MFM capacitor at 0 V (ferroelectric: tetragonal P4mm KNbO3 (001), both electrodes: V (001)), 17 cation planes thick, ending in KO, bcc V strained to fit the film, started as one domain, polarity named as it started by r²SCAN+rVV10 (remark: not checked against measurements) => mean cation–anion relative polar displacement along the plane normal in the bulk 0.14 Å
Mo(110)/wz-Al0.75Y0.25N(0001)/Mo(110) heterostructure under short-circuit conditions, 8 cation planes thick, ordered alloy with zigzag chains of the rarer cation, bcc Mo strained to fit the film, single domain by r²SCAN+rVV10 (remark: not checked against measurements) => mean cation–anion relative polar displacement along the plane normal in the bulk 0.57 Å
MFM capacitor at 0 V (ferroelectric: tetragonal P4mm BaTiO3 (001), both electrodes: Al (001)), 16 cation planes thick, ending in TiO2 below and BaO above, fcc Al strained to fit the film, started as one domain, polarized away from the top interface by r²SCAN+rVV10 (remark: not checked against measurements) => mean cation–anion relative polar displacement along the plane normal in the bulk 0.14 Å